{"formula": "NiAu3", "sg": "I4/mmm", "xc": "PBEsol+DMFT", "largest persistent d-electron local moment in the paramagnet [μ_B]": 0.510, "maximum equal-time d-shell moment [μ_B]": 1.009, "effective mass enhancement": 2.409}
{"formula": "Nb2Mo2CN2", "sg": "Imm2", "xc": "PBEsol+DMFT", "largest persistent d-electron local moment in the paramagnet [μ_B]": 0.177, "maximum equal-time d-shell moment [μ_B]": 1.734, "effective mass enhancement": 1.154}
{"formula": "Bi2FeBa3O9", "sg": "P-3m1, no. 164", "case": "at a pressure of 1.5 GPa", "xc": "PBEsol+DMFT", "largest persistent d-electron local moment in the paramagnet [μ_B]": 4.439, "maximum equal-time d-shell moment [μ_B]": 4.506}
{"formula": "VS2", "sg": "R-3m, no. 166", "xc": "PBEsol+DMFT", "largest persistent d-electron local moment in the paramagnet [μ_B]": 0.451, "maximum equal-time d-shell moment [μ_B]": 1.833, "effective mass enhancement": 1.448}
{"formula": "Zn2PdNiAs2", "sg": "P-4m2, no. 115", "xc": "PBEsol+DMFT", "largest persistent d-electron local moment in the paramagnet [μ_B]": 0.041, "maximum equal-time d-shell moment [μ_B]": 0.943, "effective mass enhancement": 1.090}
{"formula": "cubic perovskite FeSrO3", "case": "uniaxial [001] strain of +1.5%", "xc": "PBEsol+DMFT", "largest persistent d-electron local moment in the paramagnet [μ_B]": 3.711, "maximum equal-time d-shell moment [μ_B]": 3.878}
{"formula": "Cu2Ni3Co", "sg": "P3m1, no. 156", "xc": "PBEsol+DMFT", "largest persistent d-electron local moment in the paramagnet [μ_B]": 1.027, "maximum equal-time d-shell moment [μ_B]": 1.683, "effective mass enhancement": 2.316}
{"formula": "MoVSSe3", "sg": "P3m1, no. 156", "case": "constrained to the NbMoSSe3 lattice", "xc": "PBEsol+DMFT", "largest persistent d-electron local moment in the paramagnet [μ_B]": 0.611, "maximum equal-time d-shell moment [μ_B]": 1.881, "effective mass enhancement": 1.632}
{"formula": "AgTi", "sg": "P-6m2, no. 187", "case": "superlattice with a 1 + 1 repeat", "xc": "PBEsol+DMFT", "largest persistent d-electron local moment in the paramagnet [μ_B]": 0.331, "maximum equal-time d-shell moment [μ_B]": 1.726, "effective mass enhancement": 1.277}
{"formula": "Cu4MnMgSi2S8", "sg": "Pm, no. 6", "xc": "PBEsol+DMFT", "largest persistent d-electron local moment in the paramagnet [μ_B]": 4.790, "maximum equal-time d-shell moment [μ_B]": 4.813}
{"formula": "Co5WTi4", "sg": "P4/mmm, no. 123", "xc": "PBEsol+DMFT", "largest persistent d-electron local moment in the paramagnet [μ_B]": 0.351, "maximum equal-time d-shell moment [μ_B]": 1.625, "effective mass enhancement": 1.480}
{"formula": "NbN", "sg": "Pm-3m", "xc": "PBEsol+DMFT", "largest persistent d-electron local moment in the paramagnet [μ_B]": 0.139, "maximum equal-time d-shell moment [μ_B]": 1.619, "effective mass enhancement": 1.109}
{"formula": "MgRuPdIn", "sg": "F-43m", "xc": "PBEsol+DMFT", "largest persistent d-electron local moment in the paramagnet [μ_B]": 0.158, "maximum equal-time d-shell moment [μ_B]": 1.402, "effective mass enhancement": 1.256}
{"formula": "Ca2MgCrO6", "sg": "I4/m", "xc": "PBEsol+DMFT", "largest persistent d-electron local moment in the paramagnet [μ_B]": 0.000, "maximum equal-time d-shell moment [μ_B]": 1.708}
{"formula": "V3S2", "sg": "I4/mmm", "case": "on the lattice of Ta3S2", "xc": "PBEsol+DMFT", "largest persistent d-electron local moment in the paramagnet [μ_B]": 0.541, "maximum equal-time d-shell moment [μ_B]": 2.010, "effective mass enhancement": 1.510}
{"formula": "PtTiS2Se2", "sg": "P3m1, no. 156", "xc": "PBEsol+DMFT", "largest persistent d-electron local moment in the paramagnet [μ_B]": 0.064, "maximum equal-time d-shell moment [μ_B]": 1.452}
{"formula": "TiN", "case": "+1% biaxial strain parallel to (111)", "xc": "PBEsol+DMFT", "largest persistent d-electron local moment in the paramagnet [μ_B]": 0.066, "maximum equal-time d-shell moment [μ_B]": 1.426, "effective mass enhancement": 1.194}
{"formula": "PtNbHfS6", "sg": "P3m1, no. 156", "case": "constrained to the HfTiPtS6 lattice", "xc": "PBEsol+DMFT", "largest persistent d-electron local moment in the paramagnet [μ_B]": 0.234, "maximum equal-time d-shell moment [μ_B]": 1.685, "effective mass enhancement": 1.163}
{"formula": "CuFeSr2O6", "sg": "R-3, no. 148", "xc": "PBEsol+DMFT", "largest persistent d-electron local moment in the paramagnet [μ_B]": 3.077, "maximum equal-time d-shell moment [μ_B]": 3.315}
{"formula": "Mo3WS6Te2", "sg": "P3m1, no. 156", "xc": "PBEsol+DMFT", "largest persistent d-electron local moment in the paramagnet [μ_B]": 0.039, "maximum equal-time d-shell moment [μ_B]": 1.755}
{"formula": "Rb2MnI4", "sg": "I4/mmm", "case": "-0.75% biaxial strain in the (001) plane", "xc": "PBEsol+DMFT", "largest persistent d-electron local moment in the paramagnet [μ_B]": 4.857, "maximum equal-time d-shell moment [μ_B]": 4.871}
{"formula": "BaFeRhP2", "sg": "I-4m2", "xc": "PBEsol+DMFT", "largest persistent d-electron local moment in the paramagnet [μ_B]": 0.198, "maximum equal-time d-shell moment [μ_B]": 1.753, "effective mass enhancement": 1.213}
{"formula": "W2Mo", "sg": "Cmme, no. 67", "xc": "PBEsol+DMFT", "largest persistent d-electron local moment in the paramagnet [μ_B]": 0.106, "maximum equal-time d-shell moment [μ_B]": 1.741, "effective mass enhancement": 1.041}
{"formula": "CuAgAsO4", "sg": "I-4, no. 82", "case": "applied [100]–[001] shear of +3%", "xc": "PBEsol+DMFT", "largest persistent d-electron local moment in the paramagnet [μ_B]": 0.888, "maximum equal-time d-shell moment [μ_B]": 0.961}
{"formula": "SrIrRhSe6", "sg": "P312", "xc": "PBEsol+DMFT", "largest persistent d-electron local moment in the paramagnet [μ_B]": 0.052, "maximum equal-time d-shell moment [μ_B]": 1.220, "effective mass enhancement": 1.021}
{"formula": "Al2CoSc", "sg": "P4/mmm, no. 123", "xc": "PBEsol+DMFT", "largest persistent d-electron local moment in the paramagnet [μ_B]": 0.388, "maximum equal-time d-shell moment [μ_B]": 1.491, "effective mass enhancement": 1.386}
{"formula": "Ga2Rh2Ge", "sg": "P-3m1, no. 164", "xc": "PBEsol+DMFT", "largest persistent d-electron local moment in the paramagnet [μ_B]": 0.065, "maximum equal-time d-shell moment [μ_B]": 1.167, "effective mass enhancement": 1.062}
{"formula": "SrLaNb2O6", "sg": "I-42m", "xc": "PBEsol+DMFT", "largest persistent d-electron local moment in the paramagnet [μ_B]": 0.287, "maximum equal-time d-shell moment [μ_B]": 1.556, "effective mass enhancement": 1.281}
{"formula": "Pd3TeSe5", "sg": "P3m1", "xc": "PBEsol+DMFT", "largest persistent d-electron local moment in the paramagnet [μ_B]": 0.052, "maximum equal-time d-shell moment [μ_B]": 0.947, "effective mass enhancement": 1.035}
{"formula": "TiVZr2Si4", "sg": "Pm, no. 6", "xc": "PBEsol+DMFT", "largest persistent d-electron local moment in the paramagnet [μ_B]": 0.394, "maximum equal-time d-shell moment [μ_B]": 1.935, "effective mass enhancement": 1.212}
{"formula": "RuIr", "sg": "Pm-3m, no. 221", "xc": "PBEsol+DMFT", "largest persistent d-electron local moment in the paramagnet [μ_B]": 0.539, "maximum equal-time d-shell moment [μ_B]": 1.675, "effective mass enhancement": 1.333}
{"formula": "NiCo2Mo3", "sg": "P-6m2, no. 187", "case": "constrained to the Mo3Ru2Ni lattice", "xc": "PBEsol+DMFT", "largest persistent d-electron local moment in the paramagnet [μ_B]": 0.460, "maximum equal-time d-shell moment [μ_B]": 1.794, "effective mass enhancement": 1.621}